Q: What does HSE06 give for a film, in (110) orientation, of Cs2TlMnCl6 (≈8-Å-thick layer with the outermost Cl substituted by Br, indices in the ordered crystal's lattice basis) (remark: doubtful)?
A: The electron affinity (EA) is 5.6 eV.

Q: What does N12-SX give for ordered Mg0.5Zn0.5Te [No. 62]?
A: The calculated minimum vertical band gap is 2.650 eV.